DFT results

[r2SCAN+D4] orthorhombic Br2 Nb1 O1 (Imm2): calculated Kane energy at the minimum direct band gap = 0.00 eV